DFT results

* Sc₂Br₃Cl [C2/m]: r2SCAN+rVV10 CBM effective mass 2.40 m0
* BiCuO₃ [Pnma]: r²SCAN CBM effective mass 2.10 m0
* MnAl2O4 spinel [Fd-3m]: r2SCAN+U CBM effective mass 0.39 m0
* Sr3CaCu2O6 [Cm]: r²SCAN CBM effective mass 2.00 m0
* RbZnScBr₆ [P312]: r2SCAN+rVV10 CBM effective mass 2.20 m0
* MgZn2WO6 [R3]: r²SCAN CBM effective mass 1.80 m0
* γs-lithium iron silicate: r2SCAN+U CBM effective mass 0.78 m0
* RbAg₂TeCl₈ [P1̄]: r2SCAN+rVV10 CBM effective mass 3.60 m0
* CaBrCl (calcium bromide chloride) [P2₁/m]: r2SCAN+rVV10 CBM effective mass 0.91 m0
* Nd₂(CN₂)S₂ [C2/m]: r²SCAN CBM effective mass 1.10 m0
* C13H9Cl2NO3S [P-1]: r2SCAN+rVV10 CBM effective mass 13.00 m0
* cubic perovskite strontium metasilicate: r²SCAN CBM effective mass 0.34 m0
* In4SnSe4 [Pa-3]: r2SCAN+rVV10 CBM effective mass 0.15 m0
* SrCoNbO5 [C2/c]: r2SCAN+U CBM effective mass 12.00 m0
* Cm₂H₄Te [R3̄m]: r²SCAN CBM effective mass 1.60 m0
* Sr₂Ca₂Bi₂O [I4/mmm]: r2SCAN+rVV10 CBM effective mass 0.22 m0
* K2Se5S4 [P1]: r2SCAN+rVV10 CBM effective mass 1.50 m0
* elpasolite K₂NaYF₆: r²SCAN CBM effective mass 0.57 m0
* Na₂CuBe₂O₄ [C2/m]: r²SCAN CBM effective mass 27.00 m0
* Rb₃IrO₂ [Pnnm]: r2SCAN+rVV10 CBM effective mass 10.00 m0
* K₃CeP₂ [Ibam]: r2SCAN+rVV10 CBM effective mass 0.79 m0
* Mg₂CdSb₂ [P3m1]: r2SCAN+rVV10 CBM effective mass 0.17 m0
* SrLa₇Cu₃ZnO₁₆ [P1]: r²SCAN CBM effective mass 1.10 m0
* Rb₂Ag₂TiSe₄ [C222]: r2SCAN+rVV10 CBM effective mass 1.00 m0